Computed values

formula, case, method, remark, mean effective coordination number (ECoN) of Sc, avg. bond length (Sc) [Å], mean net atomic charge of Sc from Bader analysis [e], minimum Sc–Sc separation [Å], minimum distance between Sc and the oxygen vacancy [Å], average change in the vectors between bonded atoms far from any dopant [Å]
unsupported (101) nanosheet comprising 6 cationic layers of t-HfO2 (P42/nmc), "orientation given for a 3.6 × 3.6 × 5.2 Å bulk cell, uncapped, scandium doping in the second cation plane, 2 Sc in place of Hf with 1 oxygen vacancy per 45 Å² cell", r²SCAN+rVV10, not checked against measurements; the doped film is only metastable, 6.7, 2.191, 2.14, 3.61, 4.11, 0.01